Q: What does DFT-r2SCAN give for orthorhombic Ca<sub>6</sub>Au<sub>5</sub>Zn in Immm?
A: The wavelength (dip in reflectance) is 500 nm and the reflectance (dip in reflectance) is 33 %.